Compound & Symmetry & System & Method & Remark & Result \\
\hline
RuIrO4 & I41md, No. 109 & (110) slab, 11.2 Å slab & DFT (LDA) & doubtful: it includes the strain energy of another functional's geometry & E_surf 2.53 J/m2 \\
Ti6AuAs2 & P-62m, No. 189 & - & r2SCAN+D3(BJ)-ATM+SOC & - & DOS near EF (about ±0.2 eV) 0.648 states/eV per atom \\
Cd3Zn4Te7 & P1, No. 1 & neutral missing cadmium atom (site 3 of 3), 42 atoms per supercell, pure elements as reference & optB88-vdW & doubtful: it includes the strain energy of another functional's geometry & formation energy E_f 1.98 eV \\
MnAlGe & I4mm, No. 107 & - & SevenNet-0 (machine-learned potential) & - & compression modulus 130 GPa \\
Rb2PdO2 & Cmc21, No. 36 & (010) slab, 11.2 Å slab & WC & - & VBM depth below vacuum 1.46 eV \\
TaRuCoAl & F-43m, No. 216 & silicon incorporated on the aluminum sublattice, 1 of 8 replaced & PBEsol+DMFT & - & largest paramagnetic-state d-shell local moment at long times 0.636 μ_B; largest instantaneous d-shell magnetic moment 1.503 μ_B \\
Cu3Si & Pmmn & neutral Cu vacancy (site 2 of 2), 32-atom cell, Si-rich & DFT (LDA) & doubtful: it includes the strain energy of another functional's geometry & formation energy E_f 1.06 eV \\
ordered Sn0.5Ge0.1875Si0.3125 & Pm, No. 6 & arsenic incorporated on the tin sublattice (site 2 of 8), 1 of 16 replaced & DFT (r2SCAN) & - & DOS near EF (about ±0.4 eV) 0.159 states/eV per atom \\
Zr2GaN & P63/mmc, No. 194 & neutral native gallium interstitial, 32-site supercell & mBEEF & - & DOS near EF (about ±0.4 eV) 0.361 states/eV per atom \\
TiGeO4 & - & (100) surface slab, thickness: approx. 9 Å, indexing: ordered cell, substitution: Sn for outermost Ti & HSE12s+SOC & - & computed bandgap 3.60 eV \\
Nb5WMn4 & P4/mmm & (101) surface, 6.0 Å film & hybrid DFT (HSE06) & doubtful: it includes the strain energy of another functional's geometry & E_surf 3.50 J/m2 \\
Nb2Ni7 & C2/m, No. 12 & - & DFT (r2SCAN) & - & closest atom–atom distance 2.269 Å \\
Pt4In7Fe & Immm, No. 71 & dopants close together & DFT-PBEsol & doubtful & defect–defect interaction energy (negative if attractive) -0.123 eV \\
PrAgSb2 & P4/nmm, No. 129 & (100) slab, 4.3 Å slab & MS-PBEl & doubtful: it includes the strain energy of another functional's geometry & E_surf 0.77 J/m2 \\
KLi2SbSe4 & I-42m & - & mBEEF & doubtful: it includes the strain energy of another functional's geometry & formation enthalpy -0.94 eV atom⁻¹ \\
ZrNbV4Ir2 & Pm, No. 6 & - & PET-MAD-S 1.6 (machine-learned potential) & - & polycrystalline shear wave velocity 2.848 km/s; Debye temperature ΘD from the average sound velocity 381.8 K \\